Calculated properties

## ZnInGaO<sub>4</sub> [R3m], Co-on-Zn substitution (Co<sub>Zn</sub>), ordered approximant, q = +1 defect with 4 unpaired e⁻
r²SCAN results
Co off-site displacement Δr: 0.10 Å